Computed values

We ran r²SCAN on Ga2 O3 (space group C2/m) (β-Ga2O3 structure, b < c < a, β = 104°, (100)[001] shear, other stress components relaxed) and found that its d(Ga–O) of the most stretched bond at shear strain γ = 17.5% is 2.098 Å, its d(Ga–O) of the most stretched bond at shear strain γ = 21% is 2.165 Å, its d(Ga–O) of the most stretched bond at shear strain γ = 21.9% is 2.211 Å and its d(Ga–O) of the most stretched bond at shear strain γ = 22.3% is 2.246 Å.